r²SCAN+rVV10 predicts that trigonal ZrSn₃S₃Se₅ (P3m1, trigonal) has a formation enthalpy of -0.8 eV per atom.
HSE06 gives Ba2Ag4InSn3 (P-4m2) a compression modulus of 49 GPa.
GFN1-xTB (tight binding) gives β-tin silicon (I4₁/amd, tetragonal) an electronic density of states near the Fermi level (within about 0.4 eV) of 0.527 states/eV per atom and a ΔE (vs. P6/mmm phase) of -38.19 meV/atom.
r2SCAN predicts that monoclinic GeBiSbSe₄ (Pm, monoclinic) (Pm chemical order, 56% hetero-pairs) (remark: doubtful: it includes the strain energy of another functional's geometry) has an E_rel (reference: Pm ordering, 67% unlike pairs) of -2.915 meV/atom.
PBEsol predicts that orthorhombic Pt₂Pd₃RuSi₃ (Amm2, orthorhombic) has an electronic density of states near the Fermi level (within about 0.2 eV) of 0.513 states/eV per atom, an arithmetic mean of the Voigt and Reuss shear moduli of 57.79 GPa, a Young's modulus E in the Hill approximation of 159.2 GPa, a ν_H of 0.378, a longitudinal wave speed c_L in a polycrystal of 5.004 km s⁻¹ and an aggregate shear-wave velocity V_S of 2.220 km s⁻¹.
LDA gives monoclinic ZnPbTe₂ (C2/m, monoclinic) (remark: doubtful: it includes the strain energy of another functional's geometry) a formation enthalpy of -0.1 eV per atom.
PBEsol gives cubic AlCa₂SbO₆ (Fm-3m, cubic) a lowest q = 0 optical phonon frequency ν_opt (minus sign if imaginary) of -214.5 cm⁻¹, an average ε_∞ of 3.884, an orientationally averaged refractive index in the long-wavelength limit of 1.971 and a birefringence n_∥ − n_⊥ relative to the optic axis of 0.000.
r2SCAN predicts that orthorhombic In₃Pb₇O₂ (Cmmm, orthorhombic) has an electronic density of states near the Fermi level (within about 0.4 eV) of 0.393 states/eV per atom.
vdW-DF3-opt2 gives hexagonal RhLaP (P6₃/mmc, hexagonal) a volume per atom of 20 Å³/atom.
HSE06 predicts that Zn5Te2SSe2 (P1) (P1 order with 67% unlike pairs) has a volume per atom of 25 Å³/atom.
PBEsol gives Sb4SSe5 (C2/m) (-3.6% biaxial strain in the (001) plane) an electronic density of states near the Fermi level (within about 0.2 eV) of 0.262 states/eV per atom, an energy difference ΔE with respect to the unstrained lattice of 15.85 meV/atom and an average in-plane stress (σ_xx + σ_yy)/2 (tensile > 0) of -2.312 GPa.
HSE06+D3 predicts that Al2Te2S3 (C2/m) (remark: doubtful) has an effective mass of electrons of 0.56 m0.
r2SCAN predicts that CaCoSn (P4/nmm) has a net magnetization of 0.4 μ_B/atom.
PBEsol gives Bi7O5F11 (C2) (remark: doubtful) an effective mass of electrons of 0.97 m0.
PBEsol gives tetragonal ZnCdCa₂Se₄ (I-42m, tetragonal) a volume per atom of 29 Å³/atom.
optPBE-vdW predicts that monoclinic SiMnSe₄ (C2/m, monoclinic) has an electronic density of states near the Fermi level (within about 0.2 eV) of 0.241 states/eV per atom, a spin polarization ratio near the Fermi energy of 0.48 % and a largest local spin magnetic moment μ_spin of 2.893 μ_B.
PBEsol gives triclinic SnIn₂GeTe₄ (P1, triclinic) a calculated band gap of 0.0 eV.
HSE06+D3 gives triclinic C₅H₉NO₆S (P-1, triclinic) (+3% [001] uniaxial strain) (remark: doubtful) an effective mass of electrons of 4.15 m0.
PBE0 gives tetragonal PbGeAs₂ (I-42d, tetragonal) (remark: doubtful: the run may have ended in a false, metastable or unconverged electronic or spin state) a calculated band gap of 0.2 eV.
rev-vdW-DF2 predicts that rocksalt germanium selenide has a ΔE (vs. Pmma phase) of -113.0 meV/atom.
HSE06 gives tetragonal Ni₂MgB₂ (I4/mmm, tetragonal) an electronic density of states near the Fermi level (within about 0.2 eV) of 0.419 states/eV per atom, an arithmetic mean of the Voigt and Reuss shear moduli of 81.51 GPa, a Young's modulus E in the Hill approximation of 214.4 GPa, an elastic stiffness c11 of 254.7 GPa, an elastic stiffness c12 of 162.5 GPa and an elastic stiffness c13 of 150.7 GPa.
HSE06 predicts that orthorhombic strontium metaniobate (Pmma, orthorhombic) has an onset of the high-absorption region (α ≥ 10/μm) of 4.452 eV, a reflectance at 589 nm of 14.77 %, a refractive index at 589 nm of 2.248, an optical constant k at λ = 589 nm of 0.000, a refractive index at 193 nm of 2.106 and an optical constant k at λ = 193 nm of 1.312.
HSE06 gives Pb4MgS2Se3 (R-3m) a calculated density of 7.248 g/cm3, an average nearest-neighbor distance of 2.937 Å, a lattice constant a of 4.201 Å, a c of 51.90 Å and a mean distance between the magnesium site and the 6 closest atoms of 2.823 Å.
optB88-vdW predicts that monoclinic C₂H₈IN (C2/m, monoclinic) (under an applied pressure of 4.5 GPa) (remark: doubtful) has a harmonic average of the effective mass of holes over crystal directions of 2.101 m0.